DFT results

1. monoclinic ZnBeSi2N4 (Pc), neutral vacancy on the N sublattice, in the nitrogen-rich limit: r2SCAN defect formation energy 5.4 eV